Computed values

According to DFT (r2SCAN), the F-F pair (F_O–F_O) in argutite (GeO2) has a pair binding energy (> 0 is attractive) for F_O¹⁺ + F_O¹⁺ -> (F_O–F_O)²⁺ of -0.25 eV.
According to r2SCAN+rVV10, a neutral Rh vacancy in 1T-RhTe2 (Rh-rich regime) has a formation energy E_f of 2.28 eV.
According to r2SCAN+U, a (10-14)-oriented surface of CoSnF6 (cobalt tin fluoride) (R-3) (terminated by half a layer of F, with half a layer of F and CoSnF2 beneath, from the bulk band edges) has an electron affinity of 5.64 eV.
According to hybrid DFT (HSE06), Be migration by the interstitial mechanism in Si2N2O (Cmc21) (orthorhombic, charge +2) has a migration energy (Em) parallel to [0 0 1] of 1.13 eV.
At the hybrid DFT (HSE06) level, O hopping between interstitial positions in wurtzite AlN (neutral) (remark: r2SCAN's value in the smaller cell, where this and the later corrections are taken, differs from the larger cell's by 0.25 eV; this method missed its lab check) shows a 3D migration barrier of 2.09 eV.
According to DFT (r2SCAN), a (010)-oriented surface of orthorhombic AgF2 (F-terminated, with Ag beneath, from the bulk band edges) has an E_vac − E_VBM of 7.83 eV.
At the hybrid DFT (HSE06) level, a (10-1)-oriented surface of Gd(NO3)(OH)2 (P21) (terminated by half a layer of O, with N (out of NO), O (out of GdO), O, Gd (out of GdO), O (out of NO), H, H, half a layer of O and 2 O beneath, from the bulk band edges) shows an E_vac − E_VBM of 9.43 eV.
According to hybrid DFT (HSE06), the (112) surface of Sr3AlO4F (I4/mcm) (ending in half a plane of Sr4O2 over 2 O, from the bulk band edges) has an E_vac − E_VBM of 3.64 eV.
According to DFT (r2SCAN), Ge and Ru on each other's sites in YRu2Ge2 (I4/mmm) (charge: 0) has a defect formation energy E_form of a closely spaced antisite pair of 3.18 eV.
At the hybrid DFT (HSE06) level, a (110)-oriented surface of Cd2SnSiAs4 (I-4) (As-terminated, with CdSn beneath, from the bulk band edges) shows an E_vac − E_VBM of 5.24 eV.
According to DFT (r2SCAN), the (001) surface of CuMn2O4 (I41/amd) (ending in half a plane of Cu over 2 O) has a work function of 4.66 eV.
At the r2SCAN with HSE06 band edges level, Sn on Zn's site in ZnSnAsP (I212121) (in the growth that favours it most) (remark: further charges may be stable) shows an E_f(q = +2, EF = E_VBM) of -0.43 eV and an E_f(q = +1, EF = E_VBM) of 0.66 eV.
According to DFT (r2SCAN), a (001)-oriented surface of intermetallic Mn3FeCo4 (P4/mmm) (Co-terminated, with Fe beneath) has a work function of 4.02 eV.
At the r2SCAN with HSE06 band edges level, interstitial Si in Ba2Si5N8 (Pmn21) (in the growth limit that most favours this defect) (remark: further charges may be stable) shows an E_f(q = +4, EF = E_VBM) of -1.87 eV, an E_f(q = +3, EF = E_VBM) of -0.02 eV, an E_f(q = +2, EF = E_VBM) of 1.02 eV, an E_f(q = +1, EF = E_VBM) of 3.86 eV and an E_f(q = 0, EF = E_VBM) of 6.87 eV.
According to r2SCAN+U, a (101)-oriented surface of PbCrO(BO3) (Pnma) (B-terminated, with Pb beneath) has a surface formation energy of 0.82 J/m2.
According to DFT (r2SCAN), a (101)-oriented surface of Pd4S (palladium sulfide) (P-421c) (Pd-terminated, with 2 S beneath and, on the other side, Pd-terminated, with Pd and 2 Pd beneath) has a surface energy γ̄ (mean of top and bottom surfaces) of 1.31 J/m2 and a half the trace of the mean surface stress tensor (tensile positive) of 1.4 N/m.
According to DFT (r2SCAN), a neutral Nb vacancy in mu-Nb6Co7 (R-3m) (6c position, (x, y, z) = (0, 0, 0.45), niobium-rich environment) has a formation energy E_f of 1.98 eV.
At the r2SCAN with HSE06 band edges level, a Sr antisite on the Hf site in Sr7Hf(BO3)6 (R-3) (remark: further charges may be stable) shows an average phonon energy for electron capture in charge state -1 of 78 meV and an emission bandwidth at room temperature for electron capture by a center of charge -1 of 0.74 eV.
According to DFT (r2SCAN), a neutral Zn vacancy in Mg2Rh5ZnB2 (magnesium rhodium zinc boride) (P4/mbm) (Zn-rich regime) has an unrelaxed E_form of 2.67 eV and a change in total magnetization of 0.0 μ_B.
According to hybrid DFT (HSE06), the Al-La pair (Al_Hf–La_Hf) in baddeleyite-type HfO2 has a pair binding energy (> 0 is attractive) for Al_Hf¹⁻ + La_Hf¹⁻ -> (Al_Hf–La_Hf)²⁻ of 0.42 eV.
At the r2SCAN with HSE06 band edges level, S vacancy in Zn5Se4S (R3m) (remark: further charges may be stable) shows a trap level Et − Ev (0/2+) of 1.28 eV, a trap depth Ec − Et (0/2+) of 1.17 eV, a trap level Et − Ev (2-/0) of 2.28 eV and a trap depth Ec − Et (2-/0) of 0.17 eV.
At the r2SCAN with HSE06 band edges level, a substitutional Si impurity at the Al site in Al2MoO6 (aluminum molybdenum oxide) (P42/mnm) (remark: further charges may be stable) shows a number of unpaired electrons per defect of charge +1 of 0.00 and a number of unpaired electrons per defect of charge 0 of 1.
According to DFT (r2SCAN), A-site-ordered perovskite CaCu3Ti4O12 has a calculated band gap of 1.23 eV. When it is measured, the band gap is 2.0 eV (photocatalyst sample).
At the hybrid DFT (HSE06) level, Al on Hf's site next to Ta on Hf's site in HfZrO4 (Pc) (an ordered alloy) shows a pair binding energy (> 0 is attractive) for Fermi level in the middle of the gap of 0.39 eV and a pair binding energy (> 0 is attractive) for neutral pair from neutral constituents of 3.99 eV.